Calculated properties

Ni3Cr [Pm-3m, no. 221], at the lattice parameters of CrIr3
functional: MACE-MPA-0 (machine-learned potential)
lowest optical-branch frequency at the BZ center (negative for an imaginary mode): 123.1 cm⁻¹

SiGe9 [I-4m2]
functional: Tersoff (force field)
lowest optical-branch frequency at the BZ center (negative for an imaginary mode): 81.54 cm⁻¹

Sc3PS2 [Immm, no. 71]
functional: SevenNet-l3i5 (machine-learned potential)
lowest optical-branch frequency at the BZ center (negative for an imaginary mode): 135.2 cm⁻¹

AlCsSe3 [Cc, no. 9]
functional: BEEF-vdW
lowest optical-branch frequency at the BZ center (negative for an imaginary mode): 25.31 cm⁻¹